Calculated properties

With PBEsol, we obtain for TbAl4 in Imma, #74 ((001) biaxial strain, ε = -3%) a longest Al bond length in the first coordination shell of 3.138 angstrom and a lattice strain Δd/d_0 of the (001) planes of 1.769 %.

Calculations on BiTaTe2Se2 in P3m1, #156 with PBE+D3(BJ) yield a calculated density of 8.531 g/cc, an average nearest-neighbor distance ⟨d_NN⟩ of 2.823 angstrom, a lattice parameter along the a axis of 3.631 angstrom, a lattice parameter c of 13.69 angstrom and a mean Te-site bond distance (CN = 3) of 3.043 angstrom.